At the r²SCAN+rVV10 level, PoTe (Fm-3m, #225) shows a shear modulus of 6 GPa and a Young's modulus of 16 GPa.

At the r²SCANh level, K7NaNb8O16F16 (P1) shows a static dielectric constant of 14.